| compound | case | functional | remark | oxygen-17 quadrupolar coupling C_Q [MHz] | electric field gradient asymmetry parameter |
|---|---|---|---|---|---|
| a-InGaZnO4 | O atom (bonded to 3 In; 3.11 Å from the defect) at an O vacancy holding one H (charge -1; as H on metal; the missing O was bonded to 2 In and 1 Ga; nearest metals Ga at 2.1 Å, Ga at 2.3 Å, In at 2.6 Å, In at 2.8 Å and In at 3.5 Å) | r2SCAN | such values missed their lab check; a learned potential made the glass; it may ionize in a larger cell; metals trap two of the electrons, and in HSE06 such forms are almost never as stable as charge +1 | 3.87 | 0.33 |